Computed values

HfTa3WC5 (space group Imm2) by PBEsol (remark: doubtful: the cell and its end members may not have kept one structure) → mixing energy relative to Ta4WC5 and Hf4WC5 in the Immm structure -8.874 meV per atom